Calculated properties

Calculations on Ga₃Al₂BAs₆ (C2) with GFN1-xTB (tight binding) yield a VRH shear modulus G of 34.14 GPa, a VRH-averaged elastic modulus E of 87.97 GPa, a Poisson's ratio (Voigt–Reuss–Hill average) of 0.288 and an empirically predicted hardness HV of 5.155 GPa. With rVV10, we obtain for Sb₆S₄Te₅ (Cm) (remark: doubtful: the gap is so narrow that the bands may be inverted) a CBM effective mass of 0.15 m₀.